Calculated properties

With optB88-vdW, we obtain for Pb at the Mo position (Pb(Mo)) (site 4 of 4) in Mo₇W₅ [P2/m, No. 10] (substitution level 1/14) a DOS within ~0.4 eV of EF of 0.597 states/eV per atom. Calculations on Mg at the Ti position (Mg(Ti)) in RuMo₂Ti₂ [I4/mmm, No. 139] (substitution level 1/10) with r²SCAN+D3(BJ)-ATM yield a DOS within ~0.4 eV of EF of 0.619 states/eV per atom. Calculations on Ti₈Si₂CN₃ [Cm, No. 8] with PBEsol yield a DOS within ~0.4 eV of EF of 0.491 states/eV per atom and an energy of mixing ΔE_mix (reference states: Ti₄SiN₂ and Ti₄SiC₂, both in space group Cmcm) of -6.737 meV atom⁻¹. With LDA, we obtain for a neutral O-site vacancy (V(O)) (next to 2 Ti) in Ti₂TaSr₃O₉ [P3̄m1, No. 164] (supercell of 30 atoms) a DOS within ~0.4 eV of EF of 0.323 states/eV per atom. Calculations on Sn at the Zr position (Sn(Zr)) (site 1 of 4) in TiZr₄HfN₆ [P3m1, No. 156] (substitution level 1/16) with PBEsol yield a DOS within ~0.4 eV of EF of 0.353 states/eV per atom. Calculations on Nb₅Ta₃C₆Si₂ [P3m1, No. 156] with HSE06 (remark: doubtful) yield a DOS within ~0.4 eV of EF of 0.306 states/eV per atom. With r2SCAN, we obtain for In6TeSe3S4 [P1] a DOS within ~0.4 eV of EF of 0.197 states/eV per atom and an energy of mixing ΔE_mix (reference states: In₃Se₂S₂ and In₃Te₂S₂, both in space group C2/m) of 3.320 meV atom⁻¹. Calculations on AlIn2Ga3As2Sb4 [C222] with r2SCAN yield a DOS within ~0.4 eV of EF of 0.365 states/eV per atom. Calculations on Li at the Zn position (Li(Zn)) (next to 3 Pd) in Zn₂CuPdBa₄ [P6̄m2, No. 187] (substitution level 1/8) with r2SCAN yield a DOS within ~0.4 eV of EF of 0.837 states/eV per atom. With HSE06, we obtain for Mg at the In position (Mg(In)) (site 2 of 4) in AlGaIn₄Sb₆ [Pmm2, No. 25] (substitution level 1/8) (remark: doubtful) a DOS within ~0.4 eV of EF of 0.349 states/eV per atom. Calculations on Rh₂USi₂ [Fmmm, No. 69] with SOGGA yield a DOS within ~0.4 eV of EF of 1.493 states/eV per atom and a maximum local spin moment of 1.676 Bohr magnetons. Experiment gives Rh2USi2 (ThCr2Si2 type, I4/mmm) an ordered moment of 1.95 μB (for U). Calculations on a neutral interstitial H atom (Hᵢ) in cubic spinel Cr₂CuO₄ (supercell of 28 atoms) with PBEsol yield a DOS within ~0.4 eV of EF of 0.478 states/eV per atom, a near-EF spin polarization of 98.18 %, a net spin magnetisation per cell of 21 Bohr magnetons and a maximum local spin moment of 2.358 Bohr magnetons. Calculations on GaAlIn₆As₆P₂ [I4/mmm, No. 139] with r2SCAN yield a DOS within ~0.4 eV of EF of 0.464 states/eV per atom and an energy of mixing ΔE_mix (reference states: In₃GaAs₃P and In₃AlAs₃P, both in space group P4/mmm) of 1.162 meV atom⁻¹. Calculations on a neutral C interstitial in TiHf4NbC6 [P3m1] (48-atom cell) with WC yield a DOS within ~0.4 eV of EF of 0.219 states/eV per atom. With PBEsol, we obtain for a neutral Ta-site vacancy (v(Ta)) in Fe₃V₂Ta [P4/mmm, No. 123] (supercell of 24 atoms) (remark: doubtful) a DOS within ~0.4 eV of EF of 1.177 states/eV per atom. With HSE06, we obtain for Ga₄CuPt₃Y₂ [C222, No. 21] a DOS within ~0.4 eV of EF of 0.429 states/eV per atom. With PBEsol, we obtain for a neutral Ti-site vacancy (V(Ti)) (8-fold site) in Mn₄WTi₅ [P4/mmm, No. 123] (supercell of 40 atoms) a DOS within ~0.4 eV of EF of 1.155 states/eV per atom, a near-EF spin polarization of -23.90 %, a net spin magnetisation per cell of 9.761 Bohr magnetons and a maximum local spin moment of 1.438 Bohr magnetons. With r2SCAN, we obtain for a neutral B interstitial in Yb4Os7Ge6 [Im-3m] (34-atom cell) (remark: doubtful) a DOS within ~0.4 eV of EF of 1.585 states/eV per atom. Calculations on a neutral P-site vacancy (V(P)) in UPS [P4/nmm, No. 129] (supercell of 24 atoms) with LDA yield a DOS within ~0.4 eV of EF of 1.797 states/eV per atom, a near-EF spin polarization of 54.59 % and a maximum local spin moment of 1.643 Bohr magnetons. With r²SCAN+SOC, we obtain for a neutral C interstitial in V6RhPd [Pm-3] (32-atom cell) a DOS within ~0.4 eV of EF of 1.041 states/eV per atom. With PBEsol, we obtain for W₂K₄OCl₁₀ [Fmmm, No. 69] (remark: doubtful: it relaxed to a cell whose proportions differ from the given one's by over 8%) a DOS within ~0.4 eV of EF of 0.603 states/eV per atom. Calculations on As at the Au position (As(Au)) in B11 AuTi (substitution level 1/16) with PBEsol yield a DOS within ~0.4 eV of EF of 0.604 states/eV per atom. With mTASK, we obtain for Ru₄Ni [I4/mmm, No. 139] a DOS within ~0.4 eV of EF of 1.058 states/eV per atom. Calculations on Pt at the Pd position (Pt(Pd)) in PdRhY₂ [P4/mmm, No. 123] (substitution level 1/8) with PBEsol yield a DOS within ~0.4 eV of EF of 0.559 states/eV per atom.